Simulation summary

ZnTi10Sb5 in C2, neutral titanium-on-antimony antisite (Ti_Sb) (next to 10 Ti), 32-atom cell; r2SCAN; mean outward relaxation of the nearest neighbours around the defect: -0.086 Å; largest atomic shift in the host crystal: 0.212 Å